Computed values

SiO2 film on the Si(001) substrate, Si dangling bond (backed by three O) (charge +1; 3.4 Å into the amorphous SiO2 from the interface; nearest its centre are Si at 0.0 Å, O at 1.6 Å and O at 1.6 Å) in a stack
functional: PBEsol on HSE06 geometries
remark: atoms' shifts narrowly missed their lab check; one small model of the interface
defect-induced chemical shift of the oxygen 1s binding energy (initial state, one atom, higher-valued of 2 environments at 3.6 Å from the defect centre): 1.44 eV
initial-state shift in the 1s binding energy of one oxygen atom caused by the defect centered 3.8 Å away: 0.73 eV
initial-state shift in the 1s binding energy of one oxygen atom caused by the defect centered 3.9 Å away: 1.00 eV
initial-state shift in the 1s binding energy of one oxygen atom caused by the defect centered 4.2 Å away: 0.75 eV

amorphous HfO2 sandwiched between TiN(001) electrodes, O vacancy (2.0 Å into the amorphous HfO2 from the electrode's outer plane; nearest its centre are O at 1.7 Å, Hf at 1.7 Å and Hf at 1.8 Å) in a stack
functional: PBEsol on r²SCAN geometries
remark: atoms' shifts narrowly missed their lab check; one small model of the interface; the stack has a lower, rebuilt form
initial-state shift in the 1s binding energy of one oxygen atom caused by the defect centered 1.7 Å away: 0.90 eV
initial-state shift in the 4f binding energy of one hafnium atom caused by the defect centered 1.7 Å away: 0.29 eV
initial-state shift in the 4f binding energy of one hafnium atom caused by the defect centered 1.8 Å away: -0.05 eV
initial-state shift in the 2p binding energy of one titanium atom caused by the defect centered 2.1 Å away: -0.60 eV
initial-state N 1s core-level shift (CLS) in binding energy due to the defect for a single atom at 2.8 Å from its centre (lower in value of 2 inequivalent sites there): 0.00 eV
defect-induced chemical shift of the nitrogen 1s binding energy (initial state, one atom, higher-valued of 2 environments at 2.8 Å from the defect centre): 0.17 eV

bilayer of a-Al2O3 on top of a-InGaZnO4, C on O's site with added H (charge +3; 0.3 Å into the amorphous InGaZnO4 from the interface; nearest its centre are H at 0.5 Å, C at 0.6 Å and O at 1.7 Å) in a stack
functional: PBEsol on HSE06 geometries
remark: atoms' shifts narrowly missed their lab check; one small model of the interface; includes a wider rearrangement of the stack; atoms move off their sites; a lower structure may be missing
initial-state shift in the 1s binding energy of one oxygen atom caused by the defect centered 3.2 Å away: 0.38 eV
initial-state shift in the 2p binding energy of one aluminum atom caused by the defect centered 3.4 Å away: 1.40 eV
initial-state shift in the 2p binding energy of one gallium atom caused by the defect centered 3.5 Å away: 0.54 eV
initial-state shift in the 1s binding energy of one oxygen atom caused by the defect centered 3.6 Å away: 0.27 eV
initial-state shift in the 2p binding energy of one aluminum atom caused by the defect centered 3.6 Å away: 0.34 eV

monoclinic HfO2(001) on amorphous SiO2, O vacancy (charge 0; 0.2 Å into the monoclinic HfO2 from the interface; nearest its centre are Si at 1.4 Å, O at 1.9 Å and Hf at 2.2 Å) in a stack
functional: PBEsol on HSE06 geometries
remark: atoms' shifts narrowly missed their lab check; one small model of the interface
defect-induced chemical shift of the oxygen 1s binding energy (initial state, one atom, higher-valued of 2 environments at 3.4 Å from the defect centre): 0.05 eV
initial-state shift in the 4f binding energy of one hafnium atom caused by the defect centered 3.6 Å away: 0.12 eV
initial-state shift in the 2p binding energy of one silicon atom caused by the defect centered 3.6 Å away: -0.09 eV
initial-state O 1s core-level shift (CLS) in binding energy due to the defect for a single atom at 3.7 Å from its centre (lower in value of 2 inequivalent sites there): -0.10 eV
defect-induced chemical shift of the oxygen 1s binding energy (initial state, one atom, higher-valued of 2 environments at 3.7 Å from the defect centre): 0.14 eV

bilayer of a-Al2O3 on top of a-In3GaZn2O8, O vacancy with added NH (charge +3; spin moment 1 μB; 1.0 Å into the amorphous In3GaZn2O8 from the interface; nearest its centre are H at 0.5 Å, N at 0.5 Å and O at 1.6 Å) in a stack
functional: PBEsol on HSE06 geometries
remark: atoms' shifts narrowly missed their lab check; one small model of the interface; includes a wider rearrangement of the stack; atoms move off their sites
initial-state O 1s core-level shift (CLS) in binding energy due to the defect for a single atom at 3.5 Å from its centre (lower in value of 2 inequivalent sites there): 0.15 eV
defect-induced chemical shift of the oxygen 1s binding energy (initial state, one atom, higher-valued of 2 environments at 3.5 Å from the defect centre): 0.91 eV
initial-state shift in the 2p binding energy of one aluminum atom caused by the defect centered 3.5 Å away: 0.25 eV
initial-state shift in the 2p binding energy of one aluminum atom caused by the defect centered 3.6 Å away: -0.02 eV
initial-state shift in the 3d binding energy of one indium atom caused by the defect centered 3.7 Å away: 1.16 eV

nitrided SiO2 on the polar faces of 4H-SiC, interstitial O (charge -2; 0.6 Å into the amorphous SiO2 from the interface at the C face (000-1) of 4H-SiC; nearest its centre are O at 0.0 Å, C at 1.4 Å and Si at 1.7 Å) in a stack
functional: PBEsol on HSE06 geometries
remark: atoms' shifts narrowly missed their lab check; one small model of the interface; a lower structure may be missing
defect-induced chemical shift of the oxygen 1s binding energy (initial state, one atom, higher-valued of 2 environments at 3.2 Å from the defect centre): -0.79 eV
initial-state shift in the 1s binding energy of one nitrogen atom caused by the defect centered 3.2 Å away: -0.75 eV
initial-state shift in the 2p binding energy of one silicon atom caused by the defect centered 3.2 Å away: -1.31 eV
initial-state shift in the 2p binding energy of one silicon atom caused by the defect centered 3.3 Å away: -1.06 eV